DFT results

Within WC, Nb on the Ta site (Nb_{Ta}) (site 2 of 2) in Zn3Ta (No. 194) (1 of 12 replaced) (remark: doubtful: it includes the strain energy of another functional's geometry) is found to have a substitution energy of -0.36 eV. Within rVV10, W on the Sb site (W_{Sb}) (5-fold site) in stibnite Sb2S3 (No. 62) (1 of 16 replaced) is found to have a substitution energy of 1.51 eV. Se on the Ge site (Se_{Ge}) in Ni2GeO4 (No. 227) (1 of 8 replaced) was studied in GGA-PBEsol, where its substitution energy equals 4.04 eV. Within r²SCAN, Cd on the Ru site (Cd_{Ru}) in Sn7Ru3 (No. 229) (1 of 12 replaced) (remark: doubtful) is found to have a substitution energy of 1.07 eV. Within LDA, Br on the O site (Br_{O}) in IrO2 (No. 205) (1 of 16 replaced) (remark: doubtful: it includes the strain energy of another functional's geometry) is found to have a substitution energy of 5.47 eV. Within r²SCAN, Au on the Co site (Au_{Co}) in CoRu3Sc2 (No. 166) (1 of 4 replaced) is found to have a substitution energy of 0.08 eV. Ta on the vanadium site (Ta_{V}) in Ga4V2Mg (No. 139) (1 of 8 replaced) was studied in GGA-PBEsol (remark: doubtful: the cells may be in different spin or electronic states, so their differences needn't come from the stated change), where its substitution energy equals 0.21 eV. Within WC, Ti on the Hf site (Ti_{Hf}) in Ni2HfSi2 (No. 129) (1 of 8 replaced) (remark: doubtful: it includes the strain energy of another functional's geometry) is found to have a substitution energy of 0.65 eV.